Computed values

VSn2PtSe8 in P2/m, Bi substituting for Se (next to 1 Pt and 2 Sn), 1 in 16 by PBEsol+DMFT -> largest lasting magnetic moment of any d shell in the paramagnetic regime 2.066 Bohr magnetons, highest instantaneous on-site magnetic moment of the d electrons 2.470 Bohr magnetons
rhombohedral Ge6SnSe8 in R-3 by HISS -> calculated lowest direct band-gap energy E_dir 1.082 eV, directionally averaged hole effective mass (harmonic mean) 0.939 m₀